| compound | symmetry | method | mass per unit volume [g/cm³] | energy above the lowest-energy combination of other phases [meV/atom] | cohesive energy [eV per atom] |
|---|---|---|---|---|---|
| AgSc(TeO3)2 | P-3m1 | DFT (r2SCAN) | 4.60 | 131 | 4.41 |